Simulation summary

- Si$_5$C$_5$H$_2$ (space group No. 156), gap: HSE06, wavelength: 589, thickness: 500: r2SCAN with independent particles and HSE06's gap polarization anisotropy of the absorption onset 0.18 eV, α at λ = 589 nm 0.00 per μm, maximum theoretical power conversion efficiency (PCE) of a solar absorber layer 500 nm thick 0.0 %, ε$_∞$ (IPA) 5.36, Abbe's number 33.3
- Cs$_8$Fe$_8$SnSi$_{15}$O$_{48}$ (space group No. 1), gap: HSE06, wavelength: 589, thickness: 500: r2SCAN+U with independent particles and HSE06's gap polarization anisotropy of the absorption onset 0.02 eV, α at λ = 589 nm 0.00 per μm, maximum theoretical power conversion efficiency (PCE) of a solar absorber layer 500 nm thick 0.0 %, ε$_∞$ (IPA) 2.61, Abbe's number 39.0
- Tm$_7$P$_3$S$_6$ (space group No. 162), gap: HSE06, wavelength: 589, thickness: 500: r2SCAN+rVV10 with independent particles and HSE06's gap polarization anisotropy of the absorption onset 0.17 eV, α at λ = 589 nm 0.00 per μm, maximum theoretical power conversion efficiency (PCE) of a solar absorber layer 500 nm thick 7.7 %, ε$_∞$ (IPA) 7.88